Simulation summary

When BaAg$_{2}$Se$_{2}$ in I4/mmm ((001) in-plane biaxial strain of -2%) is calculated with HSE06@PBE, the theoretical band gap is 1.63 eV.
We ran GW (G0W0@LDA) on Na3ClI2 in P-3m1 (+3% biaxial strain in the (0001) plane, other dimensions held) and found that its theoretical smallest direct gap is 5.230 eV.
We ran PW91 on Co$_{3}$NiSi$_{8}$ in Pm$\bar{3}$m ((110) in-plane biaxial strain of -1.5%) (remark: doubtful) and found that its density of states within about 0.4 eV of the Fermi level is 0.291 states/eV per atom.
When Cd$_{4}$Se$_{3}$Te in Pmm2 is calculated with PBEsol+D3(BJ) (remark: doubtful: it includes the strain energy of another functional's geometry), the formation energy is -0.41 eV per atom.
We ran BLYP on TaCu in P$\bar{6}$m2 (remark: without LO-TO splitting) and found that its highest zone-center phonon is 192 cm⁻¹.
Experimentally, TaN (phase not stated) has a bulk modulus of 288 GPa. When TaN in I4$_{1}$md is calculated with PET-MAD-S 1.6+D3(BJ) (machine-learned potential), the bulk modulus is 281 GPa.
We ran MS2 on Al2PAs in R3m and found that its hole mass (harmonic mean over directions) is 0.325 m_e.
We ran DFT-PBE on lanarkite-type Pb$_{2}$MoO$_{5}$ (under uniaxial strain of +2% in the [010] direction) and found that its hole mass (harmonic mean over directions) is 2.699 m_e, its energy relative to the unstrained cell is 0.959 meV/atom and its uniaxial stress, positive in tension is 0.911 GPa.
When K2MnNiF8 in P21/c is calculated with DFT (r2SCAN), the magnetic moment is 0.42 μB per atom.
When NaSbTe$_{2}$ in P4/mmm is calculated with PBE+D3(BJ), the volume is 29.2 Å³ per atom.
When TiVO4 in P-421m (-2% uniaxial strain along [001]) is calculated with PET-OMat-S (machine-learned potential), the energy relative to the unstrained cell is 3.662 meV/atom and the uniaxial stress, positive in tension is -5.755 GPa.
We ran WC on WO$_{2}$ in P4$_{2}$/mnm (keeping the RuO$_{2}$ lattice) and found that its density of states within about 0.2 eV of the Fermi level is 0.763 states/eV per atom.
We ran GW (G0W0@PBE) on TlAlPAs in Pmm2 and found that its theoretical smallest direct gap is 0.553 eV.
We ran DFT-PBEsol on SrHfBi$_{2}$Sb$_{4}$ in P4/mmm ((001) in-plane biaxial strain of +2%) (remark: doubtful) and found that its density of states at the Fermi level is 0.570 states/eV per atom and its energy relative to the unstrained cell is 1.909 meV/atom.
When B$_{2}$NP in P$\bar{6}$m2 (1 GPa) is calculated with GFN1-xTB (tight binding), the volume is 12.5 Å³ per atom.
We ran DFT-PBEsol on GaAlAs$_{2}$ in R3m ((0001) in-plane biaxial strain of -0.8%) (remark: doubtful) and found that its mean electronic relative permittivity is 11.59 and its long-wavelength refractive index (mean over directions) is 3.404.